DFT results

Q: What does DD-r2SCAN give for Sb on N's site in beta-Si3N4 in P63/m (on the N site with 3 Si neighbours at a mean 1.74 Å, net spin 1 μB at charge -3 and 0 μB at charge -4) (remark: it has rearranged away from the named sites; one charge is never the lowest (negative U); an unsure charge correction)?
A: The transition level above valence band (-3/-4) is 5.75 eV and the transition level below conduction band (-3/-4) is 1.20 eV.

Task: estimate the PBE0-D3(BJ)//ωB97X-D3(BJ) result for Cl atom elimination from BCl₂ upon gas-phase electron capture to leave the BCl⁻ anion (remark: not checked against measurements).
Answer: thermochemical threshold energy at 0 K 3.65 eV

Q: What does r2SCAN ΔSCF on r2SCAN+rVV10 geometries give for a C atom (in C7H11Ru; bonded to 2 H, C and Ru; one of 2 alike) of the adsorbed product of the step O-H* + Ru(EtCp)(dmpd) → O-Ru(dmpd)* + EtCpH (dmpd = 2,4-dimethylpentadienyl) on (101) face of alpha-cristobalite SiO₂ carrying 4.9 hydroxyls per square nanometre as single silanols (coverage 0.61 × 10¹⁴ cm⁻²) (remark: not checked against measurements; the product may have lower forms)?
A: The core-level C 1s binding-energy shift (relative to C bonded to 2 H, C and Ru in gaseous Ru(EtCp)(dmpd)) is 0.65 eV, the initial-state part of the C 1s shift (relative to C bonded to 2 H, C and Ru in gaseous Ru(EtCp)(dmpd)) is 0.97 eV and the final-state (screening) part of the C 1s shift (relative to C bonded to 2 H, C and Ru in gaseous Ru(EtCp)(dmpd)) is -0.32 eV.

Q: What does ωB97M-V without VV10//ωB97X-D3(BJ) give for gaseous SnS (name: tin monosulfide)?
A: The dipole moment is 3.47 D.

Q: What does PBEsol (partly with r2SCAN force constants) + T-matrix and Boltzmann transport give for substitutional Be (Be_Si) in diamond cubic Si (defects of charge -2, ignoring scattering from mobile carriers) (remark: the same calculation in r2SCAN missed its lab check on dopants that give free carriers)?
A: The threshold defect concentration (lowering the lattice thermal conductivity at 300 K by 10%) is 4.9e+19 cm⁻³ and the threshold defect concentration (lowering the lattice thermal conductivity at 300 K by 50%) is 7.2e+20 cm⁻³.

Task: estimate the B2GP-PLYP-D3(BJ)//ωB97X-D3(BJ) result for the gas-phase ion-pair formation e⁻ + SbHMe → SbMe⁺ + H⁻ + e⁻ (remark: not checked against measurements).
Answer: thermochemical threshold energy at 0 K 9.93 eV

Task: estimate the HSE06 on r2SCAN geometries result for an In atom (bonded to 6 O at 2.06 to 2.24 Å) in low-density a-InGaZnO₄ (ρ = 5.24 g/cm³) (defect-free quenched configuration #6) (remark: such values missed their lab check, which had only other elements; a learned potential made the glass).
Answer: quadrupole coupling C_Q of ¹¹⁵In -79 MHz

Q: What does DFT-r2SCAN give for Ru on Nb's site in amorphous Ni60Nb40 (mean over sites) (remark: a learned potential made the glass)?
A: The Bader charge of Ru is -0.66 e, the Bader volume of Ru is 17.8 Å³, the magnetic moment of Ru is 0.0 μB and the distance from Ru to its nearest atom is 2.62 Å.